DFT results

Within r²SCAN, Sr₄MgZn₂ in R3̄m, no. 166 is found to have a plasma frequency of 1.74 eV, a rms Fermi velocity of 2.58 ×10⁵ m/s, a resistivity times mean free path of 47.2 ×10⁻¹⁶ Ω m², a lowest plasma frequency of 1.65 eV, a highest plasma frequency of 1.90 eV and a resistivity times mean free path along best axis of 42.3 ×10⁻¹⁶ Ω m². Within r²SCAN, CeFe₂H₆ in P6/mmm, no. 191 is found to have a plasma frequency of 1.19 eV, a rms Fermi velocity of 2.13 ×10⁵ m/s, a resistivity times mean free path of 82.3 ×10⁻¹⁶ Ω m², a lowest plasma frequency of 0.34 eV, a highest plasma frequency of 1.43 eV and a resistivity times mean free path along best axis of 58.2 ×10⁻¹⁶ Ω m². Y₈PdZn₂ in C2/m, no. 12 was studied in r²SCAN, where its plasma frequency equals 1.61 eV, its rms Fermi velocity equals 2.07 ×10⁵ m/s, its resistivity times mean free path equals 43.1 ×10⁻¹⁶ Ω m², its lowest plasma frequency equals 1.19 eV, its highest plasma frequency equals 1.85 eV and its resistivity times mean free path along best axis equals 34.3 ×10⁻¹⁶ Ω m². Within r²SCAN, Y₈C₅ in C2/m, no. 12 is found to have a plasma frequency of 0.77 eV, a rms Fermi velocity of 1.96 ×10⁵ m/s, a resistivity times mean free path of 175 ×10⁻¹⁶ Ω m², a lowest plasma frequency of 0.61 eV, a highest plasma frequency of 0.96 eV and a resistivity times mean free path along best axis of 122 ×10⁻¹⁶ Ω m². Within r²SCAN, Ba₄AgIn₂ in I4/mmm, no. 139 is found to have a plasma frequency of 2.54 eV, a rms Fermi velocity of 3.76 ×10⁵ m/s, a resistivity times mean free path of 31.1 ×10⁻¹⁶ Ω m², a lowest plasma frequency of 2.44 eV, a highest plasma frequency of 2.58 eV and a resistivity times mean free path along best axis of 30.2 ×10⁻¹⁶ Ω m². Within r2SCAN+rVV10, Sr₆PdN in C2/m, no. 12 is found to have a plasma frequency of 1.63 eV, a rms Fermi velocity of 2.62 ×10⁵ m/s, a resistivity times mean free path of 51.9 ×10⁻¹⁶ Ω m², a lowest plasma frequency of 1.50 eV, a highest plasma frequency of 1.70 eV and a resistivity times mean free path along best axis of 45.9 ×10⁻¹⁶ Ω m². Within r²SCAN, Ba₆In₅N in R3̄c, no. 167 is found to have a plasma frequency of 0.67 eV, a rms Fermi velocity of 1.81 ×10⁵ m/s, a resistivity times mean free path of 224 ×10⁻¹⁶ Ω m², a lowest plasma frequency of 0.66 eV, a highest plasma frequency of 0.68 eV and a resistivity times mean free path along best axis of 220 ×10⁻¹⁶ Ω m². Within r2SCAN+rVV10, NiAs-type lanthanum monoiodide is found to have a plasma frequency of 1.26 eV, a rms Fermi velocity of 3.25 ×10⁵ m/s, a resistivity times mean free path of 112 ×10⁻¹⁶ Ω m², a lowest plasma frequency of 0.26 eV, a highest plasma frequency of 1.53 eV and a resistivity times mean free path along best axis of 76.4 ×10⁻¹⁶ Ω m². ScMnGa₄ in Pmma, no. 51 was studied in r²SCAN, where its plasma frequency equals 2.82 eV, its rms Fermi velocity equals 3.61 ×10⁵ m/s, its resistivity times mean free path equals 24.6 ×10⁻¹⁶ Ω m², its lowest plasma frequency equals 2.31 eV, its highest plasma frequency equals 3.19 eV and its resistivity times mean free path along best axis equals 21.7 ×10⁻¹⁶ Ω m². Ca₂PtSb₂ in C2/m, no. 12 was studied in r2SCAN+rVV10, where its plasma frequency equals 2.21 eV, its rms Fermi velocity equals 4.03 ×10⁵ m/s, its resistivity times mean free path equals 44.0 ×10⁻¹⁶ Ω m², its lowest plasma frequency equals 1.53 eV, its highest plasma frequency equals 2.70 eV and its resistivity times mean free path along best axis equals 32.5 ×10⁻¹⁶ Ω m². Within r2SCAN+rVV10, Y₆PtGe₂Se₃ in C2/m, no. 12 is found to have a plasma frequency of 1.81 eV, a rms Fermi velocity of 2.97 ×10⁵ m/s, a resistivity times mean free path of 48.1 ×10⁻¹⁶ Ω m², a lowest plasma frequency of 1.10 eV, a highest plasma frequency of 2.44 eV and a resistivity times mean free path along best axis of 28.5 ×10⁻¹⁶ Ω m². Within r²SCAN, SrFeN₂ in P2₁/c, no. 14 is found to have a plasma frequency of 1.02 eV, a rms Fermi velocity of 1.60 ×10⁵ m/s, a resistivity times mean free path of 81.6 ×10⁻¹⁶ Ω m², a lowest plasma frequency of 0.31 eV, a highest plasma frequency of 1.27 eV and a resistivity times mean free path along best axis of 56.4 ×10⁻¹⁶ Ω m². Within r²SCAN, Sr5AgZn2 in I4/mcm is found to have a plasma frequency of 1.93 eV, a rms Fermi velocity of 2.54 ×10⁵ m/s, a resistivity times mean free path of 36.9 ×10⁻¹⁶ Ω m², a lowest plasma frequency of 1.43 eV, a highest plasma frequency of 2.14 eV and a resistivity times mean free path along best axis of 31.5 ×10⁻¹⁶ Ω m². Ba₆PtAs₂ in C2/m, no. 12 was studied in r2SCAN+rVV10, where its plasma frequency equals 1.03 eV, its rms Fermi velocity equals 2.71 ×10⁵ m/s, its resistivity times mean free path equals 131 ×10⁻¹⁶ Ω m², its lowest plasma frequency equals 0.72 eV, its highest plasma frequency equals 1.25 eV and its resistivity times mean free path along best axis equals 84.1 ×10⁻¹⁶ Ω m². La₄GaN₂ in Cmcm, no. 63 was studied in r²SCAN, where its plasma frequency equals 2.00 eV, its rms Fermi velocity equals 2.39 ×10⁵ m/s, its resistivity times mean free path equals 31.4 ×10⁻¹⁶ Ω m², its lowest plasma frequency equals 1.36 eV, its highest plasma frequency equals 2.35 eV and its resistivity times mean free path along best axis equals 24.2 ×10⁻¹⁶ Ω m². SrCa₄Zn in P4/mmm, no. 123 was studied in r²SCAN, where its plasma frequency equals 2.70 eV, its rms Fermi velocity equals 4.23 ×10⁵ m/s, its resistivity times mean free path equals 33.0 ×10⁻¹⁶ Ω m², its lowest plasma frequency equals 1.20 eV, its highest plasma frequency equals 3.19 eV and its resistivity times mean free path along best axis equals 24.7 ×10⁻¹⁶ Ω m².